Computed values

* amorphous Ga-Zn oxide (Ga:Zn = 1:1), O vacancy holding one H (charge 0; as H on metal; the missing O was bonded to 3 Ga; nearest metals Ga at 1.8 Å, Ga at 1.9 Å, Ga at 2.3 Å, Zn at 3.1 Å and Zn at 3.2 Å): HSE06 (remark: not checked against measurements; a learned potential made the glass) energy of charge state q minus the mean energy of states q−1 and q+1 (q is never stable when positive) 1.55 eV
* a-InGaZnO<sub>4</sub> at a low density of 4.75 g/cm³, O vacancy (charge +1; the missing O was bonded to 3 In; nearest metals In at 2.1 Å, In at 2.3 Å, In at 2.5 Å, Ga at 3.2 Å and Zn at 3.6 Å): HSE06 (remark: not checked against measurements; a learned potential made the glass; it may ionize in a larger cell) energy of charge state q minus the mean energy of states q−1 and q+1 (q is never stable when positive) 0.17 eV
* amorphous In-Ga-Zn oxide (In:Ga:Zn = 1:3:6), O vacancy (charge +1; the missing O was bonded to 1 Ga and 3 Zn; nearest metals Zn at 1.8 Å, Zn at 2.1 Å, Zn at 2.3 Å, Ga at 2.7 Å and Zn at 2.9 Å): HSE06 (remark: not checked against measurements; a learned potential made the glass) energy of charge state q minus the mean energy of states q−1 and q+1 (q is never stable when positive) 0.34 eV
* amorphous Ga<sub>2</sub>O<sub>3</sub>, O vacancy (charge +1; the missing O was bonded to 3 Ga; nearest metals Ga at 1.9 Å, Ga at 2.4 Å, Ga at 3.0 Å, Ga at 3.2 Å and Ga at 3.7 Å): HSE06 (remark: not checked against measurements; a learned potential made the glass) energy of charge state q minus the mean energy of states q−1 and q+1 (q is never stable when positive) 0.45 eV
* amorphous 1:1:2 indium-gallium-zinc oxide, O vacancy (charge +1; the missing O was bonded to 1 In, 1 Ga and 2 Zn; nearest metals Zn at 2.2 Å, Ga at 2.3 Å, In at 2.5 Å, Zn at 2.7 Å and Zn at 2.9 Å): HSE06 (remark: not checked against measurements; a learned potential made the glass) energy of charge state q minus the mean energy of states q−1 and q+1 (q is never stable when positive) 0.42 eV